cubic Laves phase ZrNi2, r²SCAN geometry by HSE06 (remark: the lattice has imaginary phonons at 295 K in one or more functionals) -> ρ₀λ product (constant mean free path approximation) 13.3 ×10⁻¹⁶ Ω m²
HfRhGe [Pnma], r²SCAN meta-GGA geometry, axes labelled c, a, b from longest to shortest by LAK -> resistivity–mean free path product for transport along a, constant-λ approximation 21.8 ×10⁻¹⁶ Ω m², ρλ along the b axis at constant λ 15.7 ×10⁻¹⁶ Ω m², (ρ₀λ)_c, constant mean free path 14.2 ×10⁻¹⁶ Ω m², resistivity-mean free path product ρλ in the constant-λ approximation (from the orientationally averaged conductivity) 16.6 ×10⁻¹⁶ Ω m²
TaRh2 [Pnma], r2SCAN structure, axes b < a < c by PBEsol -> resistivity–mean free path product for transport along a, constant-λ approximation 29.8 ×10⁻¹⁶ Ω m², ρλ along the b axis at constant λ 24.8 ×10⁻¹⁶ Ω m², (ρ₀λ)_c, constant mean free path 18.2 ×10⁻¹⁶ Ω m², resistivity-mean free path product ρλ in the constant-λ approximation (from the orientationally averaged conductivity) 23.3 ×10⁻¹⁶ Ω m²
MgNi2Sn [Fm-3m] by TASK (remark: not checked against measurements) -> ρ₀λ product (constant mean free path approximation) 8.24 ×10⁻¹⁶ Ω m²